Simulation summary

With r2SCAN, we obtain for orthorhombic ScAlN2 in Pna21, no. 33 a hydrostatic piezoelectric coefficient d_h of 14.5 pC/N, a minimum principal strain per unit electric field along the polar axis of -19.9 pC/N, a max. piezoelectric shear coefficient d_shear of 52.8 pC/N, a k²_max (thickness-shear mode) of 41.1 % and a piezoelectric sensing figure of merit of a clamped film of 18.5 GV/m. With HSE06+D3, we obtain for cubic (SF3)(BF4) in I23, no. 197 a calculated electronic band gap of 7.89 eV. Calculations on orthorhombic Cs4Sn2Br3Cl9 in Amm2, no. 38 with r2SCAN yield a mean atomic volume of 33.3 Å3/atom. With PBEsol, we obtain for tetragonal Sc3Ir4Al in P4/mmm, no. 123 a crystallographic density D_x of 12.50 g cm⁻³, an energy relative to competing phases of 17 meV per atom and a D(E_F) of 0.12 per eV per atom. Calculations on hexagonal Zr6CoSn2 in P-62m, no. 189 with r2SCAN yield a shear modulus of 58 GPa and a tensile modulus of 149 GPa. With r2SCAN, we obtain for trigonal CaNd2NS2 in P-3m1, no. 164 an E_form of -2.12 eV/atom. Calculations on W-phase YMgZn2 with r2SCAN yield a ρ(300 K) of 11.4 micro-ohm cm. With PBEsol, we obtain for tetragonal HfZn2Al in P4/mmm, no. 123 a shear modulus of 78 GPa and a tensile modulus of 191 GPa. With a learned potential, on a structure that the potential relaxed and DFT didn't, we obtain for tetragonal TlAgZn2Te4 in I-42m, no. 121 a V_MLIP (MLIP-relaxed geometry, not DFT-relaxed) of 30.74 Å3/atom, an E_f (MLIP energy and geometry, not DFT-relaxed) of -0.342 eV/atom and a ΔE_MLIP vs. competing phases (MLIP-relaxed, not DFT-relaxed) of 32 meV per atom. With r2SCAN+rVV10, we obtain for Ag2HgZn2 in I4mm a signed spin polarisation of the current (majority +, minority −) of 0.00 %, an RMS Fermi velocity v_F,rms of 14.05 10⁵ m/s, a minimum plasma frequency over all directions of 8.00 eV, a ρλ of 10.3 10⁻¹⁶ Ω m², a best-axis resistivity scaling figure of merit ρ_0 × λ of 10.0 10⁻¹⁶ Ω m² and a ρλ along the worst axis of 11.1 10⁻¹⁶ Ω m². Calculations on SrCu10O6 in Aea2 (temperature: 300) with r2SCAN+U yield a c-axis lattice thermal conductivity at room temperature from the Boltzmann transport equation with r2SCAN+U of 1.11 W/m-K. Calculations on rhombohedral Ti3MoC4 in R-3m, no. 166 with r2SCAN yield an incompressibility of 290 GPa. Experiment gives ZnO (P63mc) a thermal conductivity of 60 W/(m K) (wurtzite, in the basal plane). With HSE06, we obtain for zincite (ZnO) (temperature: 300) a maximum directional lattice thermal conductivity κ_lat at room temperature (BTE with HSE06 force constants) of 58.83 W/m-K, an average isotopically pure lattice thermal conductivity at room temperature (BTE, HSE06) of 63.03 W/m-K, a relative contribution of four-phonon processes to the scattering of heat-carrying modes at room temperature, from the Boltzmann transport equation with HSE06 of 11.8 %, a κ-weighted median phonon MFP (HSE06, BTE, 300 K) of 191.0 nm, a HSE06 lattice thermal conductivity in the a direction at room temperature from the phonon BTE of 55.79 W/m-K and a κ_ph,b (300 K, HSE06 BTE) of 55.79 W/m-K. With r2SCAN, we obtain for orthorhombic Lu2MoCo2 in Immm, no. 71 a magnetization M of 0.00 μ_B/atom. With r2SCAN, we obtain for monoclinic Gd3AsO3 in C2/m, no. 12 a shear modulus of 40 GPa and a tensile modulus of 107 GPa. With r2SCAN+U, we obtain for orthorhombic CsCuO2 in Cmcm, no. 63 a shear modulus of 13 GPa and a tensile modulus of 34 GPa.